DFT results

| Formula | Space group | Case | Method | Result |
|---|---|---|---|---|
| chalcopyrite GaAgS2 | - | Se at the S position (Se_S), site fraction 1/16 | r²SCAN | lattice parameter a 5.773 Å; c-axis lattice parameter 10.42 Å; average distance from the dopant site to its 4 nearest neighbors 2.528 Å; change in average atomic volume 0.890 % |
| pyrochlore Mn2Y2O7 | - | - | PBEsol0 | calculated largest energy gap near the Fermi level 3.489 eV; calculated energy gap between occupied and unoccupied states 3.489 eV; max. atomic spin moment m_s 2.677 μ_B |
| SC16 AlAs | - | neutral As-on-Al antisite (As_Al), 32-atom cell, Al-rich growth conditions | PBEsol | E_form 2.0 eV |
| AlInO3 | R32, no. 155 | - | HSE06@PBE | calculated largest energy gap near the Fermi level 3.898 eV; calculated energy gap between occupied and unoccupied states 3.898 eV |